First-principles data

Crystal & Space group & Theory & Result \\
\hline
In$_5$CoGd & P4/mmm & DFT (r2SCAN) & ΔH$_f$ -0.30 eV atom⁻¹ \\
LaCeSb & I4/mmm & DFT (r2SCAN) & mass density 6.99 g cm⁻³; energy above the convex hull of competing phases -37 meV per atom; E$_{coh}$ 4.55 eV atom⁻¹; electronic DOS g(E$_F$) 0.77 per eV per atom \\